{"compound": "WReSe4", "space_group": "P-6m2", "method": "DFT (LDA)", "N(E) within ~0.2 eV of E_F [states/eV per atom]": 0.559}
{"compound": "Co3GeRuSi", "space_group": "Pm, No. 6", "method": "DFT-PBE", "computed band gap [eV]": 0.0}